Calculations on Th3P4-type La3Se4 with r2SCAN+rVV10 yield a mean on site force constant (La) of 79 N/m and a mean on site force constant (Se) of 83 N/m.
With DFT-r2SCAN, we obtain for Ba2AlRuO6 in Fm-3m (at 300 K) a lattice thermal conductivity of 8.5 W/(m K), an isotopically pure lattice thermal conductivity of 8.6 W/(m K), a lattice thermal conductivity in 100 nm grains of 5.2 W/(m K), a lattice thermal diffusivity of 3.1 mm²/s, an isochoric heat capacity of 2.70 MJ/(m³ K) and a heat capacity weighted anharmonic linewidth percent of frequency of 2.2.